Computed values

HSE06 gives SrTe (strontium monotelluride) (space group P63/mmc) (at 3 GPa) a change in volume of -7.294 %.
r2SCAN gives CaMgIn (space group P4/nmm) (at 1 GPa) a change in volume of -2.499 %.
r2SCAN gives ZnMoO4 (zinc molybdenum oxide) (space group I41/a) (at 4 GPa) a change in volume of -4.969 %.
r2SCAN predicts that chalcopyrite ZnSiAs2 (space group I-42d) (at 2 GPa) has a change in volume of -2.425 %.
r2SCAN predicts that TaPO5 (space group P4/nmm) (at 20 GPa) has a change in volume of -9.469 %.
r2SCAN+D3(BJ) predicts that AlTe (space group R3m) (at 2 GPa) has a change in volume of -6.579 %.
r2SCAN predicts that Al5N2PAs2 (space group R3m) (at 4 GPa) has a change in volume of -3.596 %.
r2SCAN predicts that BaSrHf2O6 (space group R3) (at 10 GPa) has a change in volume of -7.329 %.
r2SCAN predicts that Ag2CdSe4 (space group I41/a) (at 6 GPa) has a change in volume of -9.440 %.
HSE06 predicts that AuGaO2 (space group R-3m) (at 10 GPa) has a change in volume of -5.072 %.
r2SCAN predicts that delafossite copper(I) gallium oxide (space group R-3m) (at 2.5 GPa) has a change in volume of -1.446 %.
HSE06 gives Mg2Cd2HgTe5 (space group R3m) (at 4.5 GPa) a change in volume of -9.016 %.